PBEsol on HSE06 geometries gives a tantalum–scandium defect pair (Ta(Hf)–Sc(Hf)) in ferroelectric orthorhombic hafnium dioxide (charge +1, spin 1/2, about C1 symmetry, nucleus: Ta with 7 O at 1.89 to 2.21 Å, part of the defect, 3.48 Å from the atom with the most spin) (remark: transition-metal guests' couplings missed their lab check; the PAW potential made test molecules' isotropic parts too large; the electron may be partly the host's own; the isotropic part lacks core polarization) an isotropic ¹⁸¹Ta hyperfine coupling a of -1.93 MHz.
PBEsol on HSE06 geometries gives Sc on Zr's site next to Ta on Zr's site in monoclinic ZrO2 (space group P21/c) (charge +1, spin 1/2, about C1 symmetry, nucleus: Ta with 7 O at 1.94 to 2.22 Å, part of the defect, 4.83 Å from the atom with the most spin) (remark: transition-metal guests' couplings missed their lab check; the PAW potential made test molecules' isotropic parts too large; the isotropic part lacks core polarization) an isotropic ¹⁸¹Ta hyperfine coupling a of -1.41 MHz.